Task: estimate the r2SCAN result for substitutional N on the O site in amorphous Ga-Zn-O (Ga:Zn = 1:2) (at an O site originally bonded to Ga at 1.85 Å, Zn at 1.97 Å, Zn at 2.02 Å, Zn at 2.12 Å) (remark: a learned potential made the glass; not checked against measurements, and a related check on crystals missed; one site in one model).
Answer: reaction energy Er for occupying the vacant O site from ½N2 (charge state going from 0 to -1, electron chemical potential at the CBM, negative if downhill) 0.39 eV and reaction energy Er for occupying the vacant O site from ½N2 (charge state going from +2 to -1, electron chemical potential at the CBM, negative if downhill) 0.39 eV

Q: What does transition-state theory on ωB97M-V//r²SCAN+rVV10 give for the ligand transfer F* + SiCl4 → Cl* + SiFCl3, which hands Cl to a top Sn atom (originally bonded to 6 F) on SnF4(001) (1.65 nm² cell) (remark: r2SCAN+rVV10 missed its lab check on barriers)?
A: The common logarithm of the reaction frequency per free site in s⁻¹ at 150 °C, gas supplied at 1 Torr is -8.6, the common logarithm of the reaction frequency per free site in s⁻¹ at 250 °C, gas supplied at 1 Torr is -6.8, the common logarithm of the reaction frequency per free site in s⁻¹ at 350 °C, gas supplied at 1 Torr is -5.6, the log10 of the surface reaction rate constant in s⁻¹ at 150 °C, from the adsorbed state is -0.9, the log10 of the surface reaction rate constant in s⁻¹ at 250 °C, from the adsorbed state is 1.5 and the log10 of the surface reaction rate constant in s⁻¹ at 350 °C, from the adsorbed state is 3.1.

Q: What does r2SCAN give for C on As's site in CuAu-I ordered InGaAs2 [P-4m2] (In and Ga in alternate (001) planes (the real alloy is mostly random), charge -1, C2v symmetry, local vibrational mode: the 2nd highest of 3)?
A: The harmonic frequency ω is 533 1/cm, the ω_harm (64-site cell, 1 k-point) is 538 1/cm and the harmonic vibrational wavenumber after ¹²C → ¹³C isotopic substitution of the defect's C is 513 1/cm.

Q: What does scalar-relativistic r²SCAN give for a pair of neutral He and Pd atoms in vacuum (lowest electronic state found, head-on collision, by centre-of-mass energy) (remark: not checked against measurements)?
A: The minimum internuclear distance at a collision energy of 1 eV is 1.459 angstrom, the minimum internuclear distance at a collision energy of 3 eV is 1.281 angstrom, the minimum internuclear distance at a collision energy of 10 eV is 1.064 angstrom, the minimum internuclear distance at a collision energy of 30 eV is 0.851 angstrom, the minimum internuclear distance at a collision energy of 100 eV is 0.621 angstrom and the minimum internuclear distance at a collision energy of 300 eV is 0.4405 angstrom.

Task: estimate the HSE06 on r²SCAN geometries result for an In atom (neighbours O at 2.07, 2.17, 2.20, 2.24 and 2.32 Å; nearest metal Ga at 3.09 Å; 2.11 Å from the defect) at an O vacancy (charge +1; the missing O was bonded to 2 In and 2 Ga; nearest metals Ga at 1.9 Å, In at 2.1 Å, Ga at 2.5 Å, In at 2.6 Å and Ga at 3.4 Å) in reduced-density amorphous InGaZnO4 (ρ = 5.53 g cm⁻³) (remark: not checked against measurements; a learned potential made the glass; this method's Ga and In couplings were 30 to 70% too small in two measured radicals; the isotropic part lacks core polarization; this form is never the stable one in HSE06).
Answer: ¹¹⁵In isotropic hyperfine coupling constant 1040 MHz, smallest-magnitude eigenvalue of the In-115 hyperfine matrix 1000 MHz, principal ¹¹⁵In hyperfine coupling constant of intermediate magnitude 1003 MHz and A_max(¹¹⁵In) (hyperfine principal value of largest magnitude) 1117 MHz

Task: estimate the r²SCAN + Landauer transport result for Cl in the Σ11 (113) symmetric grain boundary with a [1-10] tilt axis in bcc Mo (interstitial, 1.01 solute atoms per nm²) (remark: this method missed its lab check on pure metals' clean boundaries; may not be converged).
Answer: impurity-induced excess boundary resistance (resistance × area) 0.086 fΩ m², RA product 0.944 fΩ m², mean electron reflectance 53.5 % and Landauer conductance per unit area 0.5670 ×10¹⁵ S/m²

Task: estimate the rev-vdW-DF2 result for the step in which adsorbed N2H4 and adsorbed O react to give adsorbed NH2NH and adsorbed OH on Ru(10-11) (remark: this method missed its lab check; the barrier may be too low, as DFT didn't follow the whole path).
Answer: activation energy relative to the separately adsorbed reactants 0.57 eV

Q: What does HSE06 give for a Cr atom occupying a Si lattice site in beta-silicon nitride (in its lowest form at each charge) (remark: not checked against measurements)?
A: The ε(-/2-) − Ev is 4.18 eV, the pressure coefficient of ε(-1/-2) − EV is 24 meV/GPa and the pressure coefficient of the energy separation from the (-1/-2) level up to the CBM is -10 meV/GPa.

Task: estimate the rev-vdW-DF2//r²SCAN+rVV10 result for the reaction aniline → NHPh* + H* (by N-H scission) on clean tantalum (110) surface (1.23 nm² cell) (remark: r2SCAN+rVV10 missed its lab check on barriers).
Answer: activation barrier from the adsorbed state 0.73 eV and apparent barrier (transition state vs. separated reactants) -2.41 eV

Q: What does transition-state theory on r²SCAN+rVV10 give for BCl3 adsorbed on Si(110):H with one Si–H bond per top-layer atom (1.25 nm² cell, gas at 10 Pa) (remark: not checked against measurements)?
A: The log10(θ) at adsorption-desorption equilibrium for the intact molecule, 250 °C, reactions ignored is -9.4.

Task: estimate the detailed balance with unit sticking on optB88-vdW//rev-vdW-DF2 result for adsorbed IrI3 on the Si-terminated (011) facet of IrSi (axes chosen so that b < a < c) (remark: the same calculation in rev-vdW-DF2 missed its lab check on binding energies).
Answer: log10 of the desorption rate constant in s⁻¹ at 200 °C -35.2, log10 of the desorption rate constant in s⁻¹ at 300 °C -25.9 and log10 of the desorption rate constant in s⁻¹ at 400 °C -19.3

Task: estimate the ωB97X-D3(BJ) result for the gas-phase abstraction Ru(cymene)(chd) + H → Ru(cyclo[CH2CHCHCHCHCH])(cymene) + H2 (chd: 1,3-cyclohexadiene, cymene: p-cymene).
Answer: Hirshfeld charge q(Ru) in the first product 0.29 e, newly formed H–H bond length in the second product 0.76 angstrom and Mayer bond order (MBO) of the H–H bond formed in the second product 1.00